Calculated properties

| crystal | system | method | remark | result |
|---|---|---|---|---|
| a shorted capacitor of wurtzite Al0.67Sc0.33N (0001) between W(110) electrodes | 10 cation planes thick, ordered alloy with zigzag chains of the rarer cation, bcc W strained to fit the film, abrupt single-domain model, at the interface that the polarization points toward | r2SCAN+rVV10 | not checked against measurements | distance from the film's outermost cations to the electrode's first plane 2.61 Å; buckling of the electrode's first plane 0.37 Å; Bader charge of the nearer half of the electrode -3.73 e/nm²; mean Bader charge of the film's outermost N -2.21 e; greatest height of the film's N beyond its outermost cations -0.30 Å |
| Pca2_1 Hf0.5Zr0.5O2(111) ferroelectric capacitor with Rh(111) electrodes under short-circuit boundary conditions | 6 cation planes thick, ordered alloy, fcc Rh strained to fit the film, abrupt single-domain model, polarization counted from cubic fluorite, with 1 O removed for each outermost cation at its top interface, polarized away from the top interface, at the interface that the polarization points away from | r2SCAN+rVV10 | not checked against measurements | distance from the film's outermost cations to the electrode's first plane 2.25 Å; buckling of the electrode's first plane 0.30 Å; Bader charge of the nearer half of the electrode -6.03 e/nm² |
| zero-bias MIM junction of FE Hf0.5Zr0.5O2(001) (Pca2_1) with Mo(110) on both sides | 8 cation planes thick, ordered alloy, bcc Mo strained to fit the film, abrupt single-domain model, polarization counted from cubic fluorite, with Zr in place of all the outermost cations at its top interface, polarized toward the top interface, at the interface that the polarization points away from | r2SCAN+rVV10 | not checked against measurements | distance from the film's outermost cations to the electrode's first plane 2.81 Å; buckling of the electrode's first plane 0.27 Å; Bader charge of the nearer half of the electrode 3.18 e/nm²; mean Bader charge of the film's outermost O -1.24 e; greatest height of the film's O beyond its outermost cations 1.49 Å |
| a shorted capacitor of wurtzite Al0.67Sc0.33N (0001) between Ru(0001) electrodes | 8 cation planes thick, ordered alloy with zigzag chains of the rarer cation, hcp Ru strained to fit the film, abrupt single-domain model, with 2/3 N added for each outermost cation at its top interface, polarized away from the top interface, at the interface that the polarization points toward | r2SCAN+rVV10 | not checked against measurements | distance from the film's outermost cations to the electrode's first plane 2.53 Å; buckling of the electrode's first plane 0.23 Å; Bader charge of the nearer half of the electrode -4.05 e/nm²; mean Bader charge of the film's outermost N -2.19 e; greatest height of the film's N beyond its outermost cations -0.39 Å |
| parallel-plate capacitor of wurtzite-type ZnO(0001) with both Cu(111) plates grounded | 8 cation planes thick, fcc Cu strained to fit the film, abrupt single-domain model, at the interface that the polarization points toward | r2SCAN+rVV10 | not checked against measurements | distance from the film's outermost cations to the electrode's first plane 2.27 Å; buckling of the electrode's first plane 0.23 Å; Bader charge of the nearer half of the electrode -1.25 e/nm²; mean Bader charge of the film's outermost O -1.25 e; greatest height of the film's O beyond its outermost cations -0.69 Å |